Computed values

With HSE06, we obtain for Cd1 Hg3 S8 Zn4 [P3m1, no. 156] a calculated energy gap of 1.3 eV. Calculations on F6 Hf1 Li2 [P-31m, no. 162] (pressurized to 6 GPa) with G0W0+BSE yield a binding energy of the lowest zero-momentum exciton of 3.100 eV, an optical gap (lowest bright exciton) of 10.00 eV and a real part of the complex refractive index at 589 nm with excitonic effects of 1.500. Calculations on Pb4 S1 Se2 Te1 [C2/m, no. 12] ((001)-plane biaxial strain: +0.75%) with PBEsol yield a V/N of 29 A^3/atom. With r²SCAN, we obtain for Nb2 Sc1 Ta6 [P-3m1, no. 164] (uniaxially strained by -2% along [11-20]) a unit cell dimension a of 4.718 angstrom, a c of 8.772 angstrom, a mass per unit volume of 13.13 g/cm³, an average distance from each atom to its closest neighbor of 2.811 angstrom, a shortest Nb nearest-neighbour distance of 2.767 angstrom and a largest Nb–ligand distance in the first coordination shell of 2.944 angstrom.